Computed values

According to DFT-r2SCAN, BaTi4O9 (space group Pmmn) has a first-step mass gain due to Si uptake of 4.2 %.

According to DFT-r2SCAN, PaTaO5 (space group Pmma) has a first-step mass gain due to Si uptake of 12.0 %.

At the DFT-r2SCAN level, Ac2Ti3O9 (space group P4/mmm) shows a first-step mass gain due to Si uptake of 2.7 %.